DFT results

With rev-vdW-DF2, we obtain for O atom adsorbed on the clean Ni(111) surface (1.20 adsorbates per nm²) a shortest bond length between an O atom of the adsorbate and an Ni atom of the surface of 1.82 angstrom.